With r²SCAN, we obtain for monoclinic AgHgGaS3 (Cm, #8) a magnetization M of 0.00 Bohr magnetons per atom.